initially bare AlN(10-10), after adsorbing 9.7 HBr per nm², 0.93 nm² cell | r2SCAN+rVV10 (remark: a rebuilt layer, which a real surface needn't reach; from a provisional projection) | H-N ICOHP (avg.), added H attached to 1 N: -8.62 eV | ⟨ICOBI⟩(H–N), added H, CN_N = 1: 0.82
surface-aminated monoclinic HfO2(001) with 3.8 × 10¹⁴ bridging NH2/cm² and 3.8 × 10¹⁴ bridging OH/cm², after adsorption of 3.8 × 10¹⁴ HCl/cm², periodic surface cell, 1.05 nm² in area | r2SCAN+rVV10 (remark: a rebuilt layer, which a real surface needn't reach; from a provisional projection; the starting surface has a lower form) | H-N ICOHP (avg.), added H attached to 1 N: -8.98 eV | ⟨ICOBI⟩(H–N), added H, CN_N = 1: 0.83
initially bare β-Si3N4(10-10), after adsorbing 4.5 HF per nm², 1.32 nm² cell | r2SCAN+rVV10 (remark: a rebuilt layer, which a real surface needn't reach; from a provisional projection) | H-N ICOHP (avg.), added H attached to 1 N: -8.68 eV | ⟨ICOBI⟩(H–N), added H, CN_N = 1: 0.86